Formula	Symmetry	System	Method	Remark	Formation energy [eV]
Pt₂Ti₂Se₅Te₃	P3m1	neutral missing selenium atom (VSe) (site 4 of 5), 36-atom cell, from the pure elements	PET-OMat-S (machine-learned potential)	doubtful: it includes the strain energy of another functional's geometry	1.50
Sr2CaPbS4	P2/m	neutral Pb-on-Ca antisite, 32-atom cell, from the pure elements	r²SCAN	-	3.55
Zn₅NiPd	P4/mmm	neutral zinc interstitial (Znᵢ), 28-atom cell, from the pure elements	MACE-MPA-0 (machine-learned potential)	doubtful: it relaxed to a cell whose proportions differ from the given one's by over 8%	-0.53
Ga₃InSe₄Te₂	Cm	neutral missing tellurium atom (VTe) (next to 1 Ga and 2 In), 30-atom cell, from the pure elements	r²SCAN	-	1.65
RbSnBi	P63mc	neutral O interstitial, 24-atom cell, from the pure elements	HSE	doubtful: it includes the strain energy of another functional's geometry	-2.33
BiSn₂Ba₅	I4/mcm	neutral missing bismuth atom (VBi), 32-atom cell, from the pure elements	PET-MAD-S 1.6 (machine-learned potential)	-	3.58
Al₄InAu₃Ca₂	P4̄m2	neutral indium on the gold site (InAu) (5-fold site), 30-atom cell, from the pure elements	PET-OMat-S (machine-learned potential)	-	1.46
Rh3Pt13	Amm2	neutral Rh vacancy (next to 11 Pt and 1 Rh), 32-atom cell, Rh-rich	PET-OMAD-S (machine-learned potential)	-	1.07
Zr₅Hf₂C₇	R3̄m	neutral missing carbon atom (VC) (site 3 of 4), 42-atom cell, from the pure elements	GGA-PBEsol	-	1.00
Sn₃TiS₆Se₂	P3̄m1	neutral sulfur interstitial (Sᵢ), 36-atom cell, from the pure elements	PET-OMat-S+D3(BJ) (machine-learned potential)	-	1.23
Al₃RhMg₂	P6₃/mmc	neutral magnesium on the rhodium site (MgRh), 36-atom cell, from the pure elements	LDA	doubtful: it includes the strain energy of another functional's geometry	2.64
Co₈HfMg₃	P3m1	neutral hafnium on the cobalt site (HfCo) (site 4 of 4), 36-atom cell, from the pure elements	GGA-PBEsol	-	1.09
Hg₃Cd₃S₂Te₄	Pm	neutral copper at an interstitial site (Cuᵢ), 24-atom cell, from the pure elements	r²SCAN	-	1.06
InMg₂N	R3̄m	neutral missing magnesium atom (VMg), 28-atom cell, from the pure elements	r²SCAN	-	3.07
Si₇C	I4̄2m	neutral missing silicon atom (VSi) (site 1 of 3), 32-atom cell, Si-rich	WC	doubtful: it includes the strain energy of another functional's geometry	3.29
Y₅S₇	C2/m	neutral missing yttrium atom (VY) (site 3 of 3), 36-atom cell, S-rich	MACE-MPA-0 (machine-learned potential)	-	-1.42
AlZn₂Y₃Mg₃	P31m	neutral aluminum on the magnesium site (AlMg), 27-atom cell, from the pure elements	r²SCAN	-	-0.49
Co2Al2Ge	P-3m1	neutral Al-on-Ge antisite, 30-atom cell, from the pure elements	r²SCAN	doubtful: it includes the strain energy of another functional's geometry	-0.29
Hf3ZrTaS10	P3m1	neutral S vacancy (site 4 of 10), 45-atom cell, from the pure elements	GGA-PBEsol	doubtful: it includes the strain energy of another functional's geometry	2.26
Al₈P₆AsSb	Amm2	neutral missing aluminum atom (VAl) (next to 4 P), 32-atom cell, from the pure elements	GGA-PBEsol	-	4.93
Zn₇Co₅Ca	C2	neutral missing zinc atom (VZn) (next to 1 Ca, 6 Co and 7 Zn), 26-atom cell, from the pure elements	HSE	doubtful: it includes the strain energy of another functional's geometry	0.96
AlGaInSb₃	Cm	neutral gallium on the indium site (GaIn), 36-atom cell, from the pure elements	LDA	doubtful: it includes the strain energy of another functional's geometry	0.11
Ga₄CuPd₃Y₂	P4̄m2	neutral missing yttrium atom (VY), 30-atom cell, from the pure elements	PET-MAD-S 1.6 (machine-learned potential)	doubtful: it relaxed to a cell whose proportions differ from the given one's by over 8%	4.04
Cu₃K₂CsSb₂	R3̄m	neutral potassium interstitial (Kᵢ), 32-atom cell, from the pure elements	HSE	doubtful: it includes the strain energy of another functional's geometry	1.49